DFT results

According to GW (G0W0 from PBE), cubic rubidium selenide ((001) in-plane biaxial strain of +1.2%) has a calculated band gap of 3.26 eV. According to SCAN, Ti2Pt2GeSi (space group P-4m2) (+2.25% shear strain between [001] and [110]) has a calculated band gap of 1.06 eV.